Simulation summary

monoclinic Al2GaMg2 [P2/m, monoclinic], (0 0 1) face, 6.9 Å thick film / PBEsol (remark: doubtful) / workfunction: 4.06 eV
FeCo5Al4, (110) film, about 8 Å thick, with Zn for the outermost Al / PBEsol / workfunction: 4.84 eV
tetragonal Zn4AgLa5 [P4/mmm, tetragonal], (1 1 0) face, 10.5 Å thick film / PBEsol (remark: doubtful: the cells may differ in a second way, such as a distortion that only some of them made, so their differences needn't come from the stated change) / workfunction: 2.89 eV
RhIr2, slab model of the (001) surface, t ≈ 11 Å, outermost Rh atoms replaced with Co / PBEsol / workfunction: 5.29 eV
tetragonal Co4Ir [I4/mmm, tetragonal], (0 0 1) face, 8.5 Å thick film / LDA / workfunction: 4.35 eV
orthorhombic VSe5 [Cmcm, orthorhombic], 2D sheet, 2-layer slab / MS-B86bl (remark: doubtful) / workfunction: 4.36 eV
tetragonal Al3Cu2Rh [P4/mmm, tetragonal], (1 0 1) face, 11.4 Å thick film / rev-vdW-DF2 / workfunction: 4.52 eV
ZnAu2Ca2, slab model of the (100) surface, thickness t ≈ 11 Å (ordered-cell indices), Sr substitution at the outermost Ca sites / PBEsol / workfunction: 2.67 eV
tetragonal GaZnIr2 [P4/mmm, tetragonal], (1 1 0) face, 12.7 Å thick film / HSE06 / workfunction: 4.96 eV
monoclinic Al3Pd7 [C2/m, monoclinic], (1 1 0) face, 11.6 Å thick film / r²SCAN / workfunction: 4.58 eV
monoclinic AuNb4 [C2/m, monoclinic], (0 0 1) face, 5.4 Å thick film / LDA / workfunction: 3.79 eV
orthorhombic Al5Zn2Sr [Immm, orthorhombic], (0 1 0) face, 7.3 Å thick film / r2SCAN+SOC / workfunction: 3.90 eV
ZrNiAuAl [P-3m1], (10-10) surface, 11.0 Å film / HSE06 / workfunction: 3.76 eV
monoclinic Zn4Pd3Mg2 [C2/m, monoclinic], (0 1 0) face, 3.9 Å thick film / r²SCAN / workfunction: 3.36 eV
V2Te3 [C2/m], sheet, 1 layer / HSE12s / workfunction: 4.71 eV
trigonal ZrMgSb2 [P-3m1, trigonal], (10-10) face, 3.5 Å thick film / LDA / workfunction: 4.45 eV
Zn3Au2Sc2, slab model of the (100) surface, ca. 9 Å thick, in the ordered crystal's own setting / PBEsol / workfunction: 3.72 eV
tetragonal NiGe4 [P4/nbm, tetragonal], (1 0 1) face, 7.6 Å thick film / WC / workfunction: 4.34 eV
hexagonal WTa2N3 [P-6m2, hexagonal], (11-20) face, 5.8 Å thick film / HSE06 / workfunction: 4.73 eV
Pd3AgTe [P21/m], (010) surface, 4.7 Å film / HISS / workfunction: 4.54 eV
orthorhombic AgPdSc [Cmcm, orthorhombic], (0 0 1) face, 10.7 Å thick film / PBEsol / workfunction: 3.99 eV
monoclinic Al4Ni2Co3Ru3 [P2/m, monoclinic], (1 0 0) face, 12.1 Å thick film / PBEsol / workfunction: 4.82 eV
Be2Hf [P6/mmm], (11-20) surface, 7.5 Å film / r²SCAN / workfunction: 4.38 eV
tetragonal GaMn2Mo [P4/mmm, tetragonal], (1 1 0) face, 6.3 Å thick film / WC (remark: doubtful) / workfunction: 4.43 eV
tetragonal Pd4P [I41/a, tetragonal], (1 1 0) face, 3.6 Å thick film / PBEsol / workfunction: 4.82 eV
monoclinic Ti6C3N2 [C2/m, monoclinic], (1 1 0) face, 13.0 Å thick film / PBEsol / workfunction: 2.92 eV
cubic PdRuYLa [F-43m, cubic], (1 1 0) face, 4.9 Å thick film / vdW-DF3-opt1 / workfunction: 3.24 eV
rhombohedral Mo3Ta2 [R-3m, rhombohedral], (0001) face, 18.5 Å thick film / PBEsol / workfunction: 3.96 eV
tetragonal ordered Ta0.5Nb0.5C [I41/amd, tetragonal], (1 0 1) face, 8.0 Å thick film / PBEsol / workfunction: 3.71 eV
Ti6NO2 [P-31m], (11-20) surface, 10.2 Å film / PBEsol / workfunction: 3.42 eV
tetragonal InCaN [P4/nmm, tetragonal], (1 0 0) face, 10.9 Å thick film / r²SCAN / workfunction: 3.08 eV
BaCa [P4/nmm], (100) surface, 9.3 Å film / HSE06 / workfunction: 2.54 eV